With r2SCAN+rVV10, we obtain for a surface N atom (bonded to H and 3 Ga; level with the adsorbate-free surface's top heavy atom) beside reacted HCOOH (split into CHO2 (on Ga) and H (on N)) on bare GaN(10-10) surface (θ = 1.01 nm⁻²) (remark: other products may be lower) a bonded N–H distance of 1.02 Å, a distance from N to its nearest bonded Ga neighbour of 1.89 Å and a max. N-Ga bond distance of 1.99 Å.